{"compound": "Ba2CuO3", "space_group": "Immm", "method": "r²SCAN", "effective electron mass in the b direction [m₀]": 0.42, "electron m* (∥ c) [m₀]": 11}